Calculated properties

We ran scalar-relativistic LDA on a single gas-phase pair of neutral Ca and Nb atoms (collision treated classically, repulsive wall only, lowest state found, as a function of relative translational energy) (remark: not checked against measurements) and found that its momentum-transfer cross section (at 100 eV) is 4.00 Å², its momentum-transfer cross section (at 300 eV) is 2.45 Å², its momentum-transfer cross section (at 1000 eV) is 1.29 Å² and its momentum-transfer cross section (at 3000 eV) is 0.627 Å².
We ran r2SCAN-D4//ωB97X-D3(BJ) on the gas-phase ion-pair formation e⁻ + SiF2(OiPr) → SiF2⁻ + OiPr⁺ (rearranged) + e⁻ (remark: not checked against measurements) and found that its thermochemical threshold energy at 0 K is 8.25 eV.
When a vacancy of P next to interstitial H in zinc-blende InP [F-43m] (in its lowest form at each charge) is calculated with r2SCAN, the lowest principal value of the elastic dipole (positive if it expands the crystal) (charge 0) is -10.7 eV, the middle principal value of the elastic dipole (positive if it expands the crystal) (charge 0) is -8.3 eV and the highest principal value of the elastic dipole (positive if it expands the crystal) (charge 0) is -0.1 eV.
We ran r2SCAN+rVV10 on the Ru adatom on pseudomorphic 2 ML Pd/Mo(110) (remark: the adatom is metastable, as it's lower once it enters or rearranges the surface; the adatom is partly embedded, or the surface buckles under it; probably depends on the cell's size; the added element's arrangement is assumed) and found that its distance to the nearest Pd atom (at its lowest site) is 2.46 Å, its height above the clean surface's outermost atom (at its lowest site) is 1.52 Å, its Bader charge (at its lowest site) is 0.42 e and its magnitude of its Hirshfeld spin moment (at its lowest site) is 2.96 μB.
When Ge-doped wurtzite Al$_{0.75}$Sc$_{0.25}$N with Ge on 6.25% of cation sites and charge-compensating vacancies on 2.08% of cation sites (zero pressure, one Al$_{32}$Sc$_{12}$Ge$_3$N$_{48}$ SQS) is calculated with LDA (remark: not checked against measurements), the lattice constant a is 3.205 Å and the lattice constant c is 4.963 Å.
When the reaction GeH4 → GeH3* + H* (with the H going to the surface's N or O, opening one of the surface's Si-N bonds) on amorphous Si$_2$N$_2$O slab bearing NH$_2$ (1.7 nm⁻²), OH (3.4 nm⁻²) and NH (3.4 nm⁻²) (1.18 nm² supercell, gas pressure 10 Pa) is calculated with transition-state theory on optB88-vdW//r2SCAN+rVV10 (remark: r2SCAN+rVV10 missed its lab check on sticking probabilities; an unconfirmed saddle; its edge-sharing tetrahedra may be unusually reactive; one patch of a glass that a learned potential made; the slab has a lower form; with estimated vibrations), the log10 of the rate constant of the reaction from the adsorbed state in s⁻¹ (250 °C) is -4.6.
When CH$_3$O* dissociation to HCHO* and H* on the Mo/N termination of β-Mo$_2$N(001) is calculated with optB88-vdW//rev-vdW-DF2 (remark: not checked against measurements), the reaction energy (each species adsorbed separately) is -0.25 eV.
We ran r2SCAN+rVV10 on a C atom (in C12H27HfO3; bonded to 3 H and C; one of 9 alike) of the adsorbed product of the step O-H* + Hf(OtBu)4 → O-Hf(OtBu)3* + tBuOH on hydroxylated α-Al$_2$O$_3$(0001) termination with 15.3 μ-OH/nm² (areal coverage of 0.73 per square nanometer) (remark: the product may have lower forms) and found that its bond length C-H is 1.09 Å, its bond length C-C is 1.53 Å and its height above the adsorbate-free surface's top heavy atom is 3.2 Å.
When the reaction O-H* + O-Hf(C5H5)(NMe2)2* → (O)2Hf(C5H5)(NMe2)* + HNMe2 (later ligand exchange; following O-H* + HfCp(NMe2)3 → O-Hf(C5H5)(NMe2)2* + HNMe2; the grafted Hf is bonded to two O and one OH of the surface) on monoclinic ZrO$_2$(001) with a bridging hydroxyl coverage of 7.5 OH/nm² (1.07 nm² slab cell) is calculated with ωB97M-V//r2SCAN+rVV10 (remark: not checked against measurements), the reaction energy (to the separated products) is 1.06 eV, the reaction energy (to the separated products, at the best site found) is 0.15 eV, the reaction energy (to the adsorbed products, before desorption) is 0.00 eV and the desorption energy of the gaseous product is 1.06 eV.
When antimony substituting for nitrogen (SbN) in hexagonal gallium(III) nitride (charge +1, spin 1/2, about C1 symmetry, nucleus: Ga with 3 N at 1.89 to 1.91 Å and 1 Sb at 2.48 Å, 2.48 Å from the atom with the most spin) is calculated with PBEsol on HSE06 geometries (remark: the isotropic part lacks core polarization), the isotropic ⁶⁹Ga hyperfine coupling a is -17.4 MHz and the axial ⁶⁹Ga hyperfine coupling b (A∥ = a + 2b) is 36.1 MHz.
When wurtzite AlN with Zn on 16.7% of the cation sites and Ta on 8.33% of the cation sites (stress-free, one quasi-random Al36Zn8Ta4N48 cell) is calculated with HSE06 (remark: not checked against measurements), the lattice constant a is 3.165 Å and the lattice constant c is 5.040 Å.
We ran optB88-vdW//rev-vdW-DF2 on the (1 0 0) surface plane of rhodium aluminide (RhAl) [Pm-3m] (outer planes as cut: Rh/Al/Rh/Al at depths of 0.0/1.5/3.0/4.5 Å) (remark: not checked against measurements) and found that its surface energy (at mid-range chemical potentials) is 2.92 J/m2.
When the reaction AlH3(N(CH3)3)* → AlH3* + N(CH3)3* on Al/Sc-terminated Al3Sc(111) precovered with 10.3 Sc per nm² (simulation cell of 1.16 nm² in the surface plane) is calculated with harmonic transition-state theory on r2SCAN+rVV10//rev-vdW-DF2 (remark: the same calculation in rev-vdW-DF2 missed its lab check on clean surfaces' barriers; may include the slab's own magnetism; it may split as it lands; may be too fast, as any rise to the separated fragments isn't counted; further bonds break past the saddle), the log10 of the forward rate constant in s⁻¹ (200 °C) is 8.2, the log10 of the forward rate constant in s⁻¹ (300 °C) is 9.2 and the log10 of the forward rate constant in s⁻¹ (400 °C) is 10.0.
We ran ωB97M-V//r2SCAN+rVV10 on the etch step (*N)SiF3 + H2O(g) + H2O(g) → *NH + H2O(g) + SiF3(OH)(g) (H2O breaking the last Si-N back bond, with a second H2O as the proton's relay; once the site has reacted with 2 HF; the site also has a dative bond) on Si$_3$N$_4$(0001) (β phase) covered by NH$_2$ at 6.0 per nm² and NH at 6.0 per nm² (lateral cell area of 1.50 nm²) (remark: not checked against measurements; other bonds change too; the by-product is still bonded; the reference surface relaxed to a lower form) and found that its reaction energy (from the separated reactants to the adsorbed products, before desorption) is -1.53 eV and its desorption energy of both gaseous products is 1.37 eV.
We ran r2SCAN on an O atom (bonded to 3 In and 1 Ga; 2.81 Å from the defect) at an O vacancy holding one H (charge +1; as H on metal; the missing O was bonded to 3 In and 1 Ga; nearest metals Ga at 1.9 Å, In at 2.2 Å, In at 2.4 Å, In at 2.6 Å and Ga at 3.6 Å) in a-InGaZnO$_4$ (remark: such values missed their lab check; a learned potential made the glass; the sign means little, as η is near 1) and found that its quadrupole coupling C_Q of ¹⁷O is -2.50 MHz and its field-gradient asymmetry η is 0.92.
We ran rev-vdW-DF2//r2SCAN+rVV10 on atomic H adsorbed on α-cristobalite SiO2(101) with 4.9 Si-CH3 per nm² (coverage 0.61 per nm², reacted: CH4 (with CH3 from the surface, unbound)) (remark: not checked against measurements; other products may be lower) and found that its reactive adsorption energy from the gas (negative if exothermic) is -0.81 eV.